formula  system  functional  remark  result
amorphous InGaZnO₄ generated with a cooling rate of 3 K/ps  In atom (bonded to 6 O; 3.29 Å from the defect) at interstitial H (charge +1; as a hydroxyl; nearest metals Zn at 2.4 Å, Zn at 2.5 Å, In at 2.6 Å, Ga at 2.9 Å and In at 3.0 Å)  LAK on r2SCAN geometries  such values missed their lab check, which had only other elements; a learned potential made the glass; includes a lasting rearrangement of the glass  indium-115 quadrupolar coupling C_Q 128 MHz
amorphous In-Ga mixed oxide with a molar In-to-Ga ratio of 1:2  In atom (bonded to 5 O; 3.73 Å from the defect) at interstitial H (charge -1; as a hydroxyl; nearest metals In at 2.6 Å, In at 2.7 Å, Ga at 2.9 Å, Ga at 3.0 Å and Ga at 3.2 Å)  r²SCAN  such values missed their lab check, which had only other elements; a learned potential made the glass; metals trap two of the electrons, and in HSE06 such forms are almost never as stable as charge +1; includes a lasting rearrangement of the glass  indium-115 quadrupolar coupling C_Q -162 MHz; asymmetry parameter η of the electric field gradient tensor 0.67
amorphous In-Ga-Zn oxide (In:Ga:Zn = 1:4:1)  In atom (bonded to 6 O; to 5 O without the defect; 2.86 Å from the defect) at interstitial H (charge -1; as a hydroxyl; nearest metals Ga at 2.6 Å, In at 2.7 Å, In at 2.8 Å, In at 2.9 Å and Zn at 2.9 Å)  r²SCAN  such values missed their lab check, which had only other elements; a learned potential made the glass; metals trap two of the electrons, and in HSE06 such forms are almost never as stable as charge +1; includes a lasting rearrangement of the glass  indium-115 quadrupolar coupling C_Q -203 MHz; asymmetry parameter η of the electric field gradient tensor 0.59
amorphous In-Ga-Zn oxide (In:Ga:Zn = 2:2:1)  In atom (bonded to 6 O; to 5 O without the defect; 2.64 Å from the defect) at interstitial H (charge -1; as a hydroxyl; nearest metals Zn at 2.5 Å, In at 2.6 Å, In at 2.6 Å, Zn at 2.9 Å and Ga at 3.0 Å)  LAK on r2SCAN geometries  such values missed their lab check, which had only other elements; a learned potential made the glass; metals trap two of the electrons, and in HSE06 such forms are almost never as stable as charge +1; includes a lasting rearrangement of the glass  indium-115 quadrupolar coupling C_Q -122 MHz